DFT results

Ba5Sr2Ca12 (P-1)
functional: r2SCAN
net spin moment: 0.00 Bohr magnetons per atom

Zr2PS2 (R-3m)
functional: r2SCAN+rVV10
abs. cross section per particle volume (small sphere in water, 400–700 nm): 14 μm²/μm³
abs. cross section per particle volume (small sphere in water, 700–1350 nm): 7.1 μm²/μm³

YSc2MgZn4 (R-3m)
functional: r2SCAN
distance between the nearest magnesium and zinc atoms: 2.85 Å
distance between the nearest scandium and zinc atoms: 2.85 Å
distance between the nearest yttrium and zinc atoms: 2.95 Å

Rb2BeTiSe4 (Fddd)
functional: r2SCAN+rVV10
valence-band separation Ev1 − Ev2: 0.00 eV

Nb5W4Mn (P4/mmm)
functional: r2SCAN
bandwidth of hyperbolic dispersion: 0.00 eV
interband ε2 averaged over 800–2500 nm: 48

Li2Cd2TeO6 (C2/m)
functional: r2SCAN
Vzz at the Li nucleus: -0.24 ×10²¹ V/m²
EFG asymmetry parameter η at the Li site: 0.54
abs(CQ) for Li: 0.230 MHz
highest Li NQR frequency: 0.120 MHz
Vzz at the Cd nucleus: 6.41 ×10²¹ V/m²
EFG asymmetry parameter η at the Cd site: 0.07

USeBr (P-1)
functional: r2SCAN+rVV10
computed band gap including spin-orbit coupling: 0.51 eV

AgNbS2 (P6_3/mmc)
functional: r2SCAN
heat of formation: -0.94 eV/atom